DFT results

When the Si vacancy near the interface of a SiO2 layer on 4H-SiC(1-100) (depth 0.2 Å on the 4H-SiC side of interface 2, 3C+1O coordination) is calculated with r2SCAN (remark: one site in one model; a metastable level in HSE06; the defect moves or rebonds away from this site; a broken-symmetry spin state; the same calculation in HSE06 missed its lab check), the transition level above valence band of 4H-SiC (0/-1) is 1.50 eV.
When an O atom (in C9H17N2O3Zr; bonded to O and C; accepting an H bond from O) of the adsorbed product of the step O-Zr(C5H5)(NMe2)2* + O3 → O-Zr(C5H5)(NMe2)(NMeCH2-OOOH)* (earlier: ZrCp(NMe2)3 binds at O-H and loses NMe2 as HNMe2) on α-cristobalite SiO2(101) with 4.9 single silanols per nm² (coverage 0.61 per nm²) is calculated with r2SCAN ΔSCF on r2SCAN+rVV10 geometries (remark: its lab check passed, but had no case like this; the product may have lower forms; less sure, as electrons probably drifted into a level that the hole pulls down), the core-level O 1s binding energy (from the vacuum level of the adsorbate-free surface, calibrated to one measured line) is 539.16 eV, the core-level O 1s binding-energy shift (relative to the substrate's own line) is 1.18 eV and the final-state (screening) part of the O 1s shift (relative to the substrate's own line) is -0.78 eV.
We ran RPBE on diffusion of the pair of substitutional Si and a vacancy on Ru sites along the Σ5 (210)[001] symmetric tilt grain boundary in CsCl-type RuAl (remark: not checked against measurements; a path might leave an antisite behind) and found that its migration barrier (along [1-20]) is 5.12 eV, its migration barrier in the easiest direction minus the bulk's is -0.16 eV and its migration barrier in the easiest direction minus the bulk's, plus the segregation energy is -2.90 eV.
We ran HSE06 on an O vacancy with added N near the interface of HfO2 on GaN(0001) (0.8 Å into the amorphous HfO2 from interface 1, the Ga face, (0001), of GaN against HfO2) (remark: one site in one model; includes a wider rearrangement of the stack; a lower structure may be missing; not checked against measurements) and found that its binding energy (positive if bound) relative to a free N atom (charge +2 before and after) is 3.23 eV, its binding energy (positive if bound) relative to a free N atom (Fermi level at the VBM of GaN) is 3.90 eV and its binding energy (positive if bound) relative to a free N atom (Fermi level at mid-gap of GaN) is 4.69 eV.